Within HSE06 ΔSCF on r2SCAN geometries, V$_{\mathrm{Zr}}$ in hafnium zirconate (HfZrO$_{4}$) (space group Pc, monoclinic) (polar orthorhombic phase, Hf and Zr in alternate (001) planes, charge -2, atom: O with 1 O at 1.49 Å and 1 Hf at 2.12 Å, 1.7 Å from the defect) (remark: such values missed their lab check) is found to have an oxygen 1s core-electron binding energy minus its value at the same site in the defect-free lattice of 1.26 eV and an O 1s BE shift referenced to the mean over O sites in the pristine host of 1.02 eV.
WF6 adsorbed on a full inhibitor layer of butanethiol (bound by BuSH → C4H9S* + ½ H2; 5.6 per nm²) on bare TiN(100) (1.78 nm² cell) was studied in optB88-vdW//r2SCAN+rVV10 (remark: not checked against measurements; its electronic state is in doubt; the reference layer relaxed to a lower form), where its E$_{ads}$ of the molecule (negative = bound) equals -0.56 eV.
The reaction Si-N + NH3 → Si-NH2 + H-N of one molecule with one Si-N bond in amorphous Si$_{40}$O$_{40}$N$_{18}$C$_{10}$H$_{14}$ cell representing SiOCN with 11 at.% H (at one 1.8 Å bond picked for a low transition state, with the attacked Si bonded to 1 O, 2 N and 1 C, and the leaving N to 3 Si at angles of 111° and 131° to the bond) was studied in r2SCAN+rVV10 (remark: the glass is a bond-switching model; other bonds change too), where its zero-point correction ΔE$_{ZPE}$ for the intact molecule adjacent to the bond before reaction (vs. isolated molecule and pristine glass) equals 0.16 eV.
the reaction CH3N(CH2)CH2* → CH3N(CH)CH2* + H* on Al-terminated RuAl(100) was studied in rev-vdW-DF2 (remark: not checked against measurements), where its ΔE$_{rxn}$ (species adsorbed separately) equals 0.63 eV.